DFT-HSE06 run on ZrNbBi (I4/mmm) finished: lowest optical phonon at the zone centre (negative if imaginary) = 71.46 cm⁻¹
DFT-PBEsol run on Ag5Sn (#189), -2% isotropic strain within the (0001) plane finished: lowest optical phonon at the zone centre (negative if imaginary) = 61.59 cm⁻¹
PET-OMAD-S+D3(BJ) (machine-learned potential) run on Cs2SnCl2I2 (I4/mmm), -0.8% biaxial strain in the (100) plane finished: lowest optical phonon at the zone centre (negative if imaginary) = 26.07 cm⁻¹
DFT-r2SCAN run on LaNiBi (F-43m) finished: lowest optical phonon at the zone centre (negative if imaginary) = 107.6 cm⁻¹